At the PBEsol level, Si: the Si(001) surface with 1 B, 1 Cl and 2 H added, structure e7a2f8 shows an energy relative to the starting structure of -0.37 eV. According to r2SCAN meta-GGA, GaN: GaN with 1 Al and 2 H added, and 1 Ga removed, in charge state +2, structure c8a7fa has an energy relative to the starting structure of -0.33 eV. At the r2SCAN meta-GGA level, Cu: the Cu(100) surface with 2 Cu and 1 Si added, structure 27e850 shows an energy relative to the starting structure of -0.72 eV. At the PBEsol level, Ru(0001) + 3 N + 2 H (structure 491325) shows an energy relative to the starting structure of -0.96 eV. At the r2SCAN meta-GGA level, HfO2: the (−111) surface of monoclinic HfO2 with 5 F and 1 H added, and 2 O removed, structure 7e9d58 shows an energy relative to the starting structure of -0.40 eV. According to r2SCAN meta-GGA, C: diamond with 1 B and 1 S added, and 4 C removed, structure 6ceaf6 has an energy relative to the starting structure of -0.67 eV. According to PBEsol, In2O3: In2O3 with 1 N and 2 H added, in charge state −1, structure 8e8e2e has an energy relative to the starting structure of -3.23 eV. According to PBEsol, ZrO2: monoclinic ZrO2 with 1 C and 2 Y added, and 2 Zr removed, structure d07d5f has an energy relative to the starting structure of -0.96 eV. According to PBEsol, SiO2: α-quartz with 3 O added, in charge state −2, structure c2348a has an energy relative to the starting structure of 0.35 eV. According to PBEsol, TiN: the TiN(001) surface with 2 Cl and 1 H added, and 1 Ti removed, structure f497a5 has an energy relative to the starting structure of -0.53 eV. According to r2SCAN meta-GGA, Ge: germanium with 2 C and 1 P added, and 4 Ge removed, in charge state +1, structure bd302f has an energy relative to the starting structure of -0.66 eV. At the r2SCAN meta-GGA level, SiC: 4H-SiC with 1 C and 2 N added, structure 39c874 shows an energy relative to the starting structure of -2.14 eV. According to PBEsol, AlN: AlN with 1 Ge, 1 O and 1 H added, and 1 Al and 2 N removed, structure 21cdae has an energy relative to the starting structure of -2.68 eV. According to PBEsol, InP: InP with 2 N added, and 2 In and 1 P removed, structure 57aeab has an energy relative to the starting structure of -1.96 eV. At the PBEsol level, MgO: MgO with 1 C and 2 O added, and 2 Mg removed, in charge state −2, structure 5ca719 shows an energy relative to the starting structure of -0.77 eV.